Simulation summary

TaScSr2S6 in P21/c, #14
functional: HSE06 + spin-orbit coupling
undoped Seebeck coefficient (900 K): -436 μV/K

pabstite (SnBaSi3O9)
functional: DFT (r2SCAN)
remark: signs depend on the cell's orientation
ions' part of the Pockels coefficient (r22): -0.70 pm/V

Dy2ZnS2O14Te2 in P-1, #2
functional: DFT (r2SCAN)
rms displacement at 298 K (O, a): 0.111 Å
rms displacement at 298 K (O, b): 0.107 Å
rms displacement at 298 K (O, c): 0.103 Å

GeTeSe in P1, #1
functional: r2SCAN+rVV10 and r2SCAN
remark: signs depend on the cell's orientation
piezoelectric stress coefficient (e21): -0.19 C/m²
piezoelectric stress coefficient (e22): -0.30 C/m²
piezoelectric stress coefficient (e23): -0.19 C/m²
piezoelectric stress coefficient (e24): 0.11 C/m²
piezoelectric stress coefficient (e25): -0.21 C/m²
piezoelectric stress coefficient (e26): 0.25 C/m²